DFT results

HSE06 gives rhombohedral SrRhF<sub>6</sub>(11-20) surface (space group #166) (7.2 Å thick layer) a conduction band minimum below the vacuum level of 6.83 eV.
vdW-DF3-opt2 gives hexagonal LiBaP(11-20) surface (space group #194) (11.2 Å thick layer) a conduction band minimum below the vacuum level of 2.68 eV.
WC gives tetragonal CsAgCl<sub>2</sub>(100) surface (9.9 Å thick layer) a conduction band minimum below the vacuum level of 3.08 eV.
r2SCAN+D4 predicts that orthorhombic Ca<sub>3</sub>Cu<sub>2</sub>O<sub>5</sub>(010) surface (space group #71) (7.6 Å thick layer) has a conduction band minimum below the vacuum level of 4.06 eV.
LAK predicts that trigonal MgCd<sub>2</sub>Zn<sub>3</sub>S<sub>6</sub>(10-10) surface (space group #157) (5.9 Å thick layer) has a conduction band minimum below the vacuum level of 3.46 eV.
N12-SX gives the (100) surface of FrTl2Cl3 (space group I4/mmm) (7.0 Å film) a conduction band minimum below the vacuum level of 2.14 eV.
r²SCAN gives monoclinic RbLiZnO<sub>2</sub>(110) surface (space group #12) (12.7 Å thick layer) a conduction band minimum below the vacuum level of 1.33 eV.
LDA+U predicts that monoclinic CsZnAs(010) surface (space group #12) (10.4 Å thick layer) has a conduction band minimum below the vacuum level of 2.65 eV.
HSE06 gives monoclinic InGa<sub>3</sub>AlSb<sub>5</sub>(010) surface (space group #8) (8.8 Å thick layer) a conduction band minimum below the vacuum level of 3.76 eV.
HSE06@PBE predicts that the (010) surface of Al2GaP2As (space group Imm2) (7.8 Å film) has a conduction band minimum below the vacuum level of 3.95 eV.
r²SCAN gives orthorhombic In<sub>5</sub>As<sub>4</sub>Sb(100) surface (space group #44) (6.6 Å thick layer) a conduction band minimum below the vacuum level of 4.38 eV.
optB86b-vdW predicts that zincblende zinc telluride(110) surface (17.1 Å thick layer) has a conduction band minimum below the vacuum level of 3.81 eV. In experiments on ZnTe (cubic, F-43m), the electron affinity is 3.53 eV (298 K).
HISS predicts that orthorhombic InGaSSe(100) surface (space group #31) (3.9 Å thick layer) has a conduction band minimum below the vacuum level of 4.23 eV.
PBEsol gives tetragonal Al<sub>2</sub>GeTe(110) surface (space group #122) (10.5 Å thick layer) a conduction band minimum below the vacuum level of 4.47 eV.
HSE06 predicts that the (11-20) surface of InB2P2As (space group P3m1) (5.2 Å film) has a conduction band minimum below the vacuum level of 4.25 eV.
PBEsol gives a freestanding sheet of ZrSnS<sub>4</sub> a conduction band minimum below the vacuum level of 5.30 eV.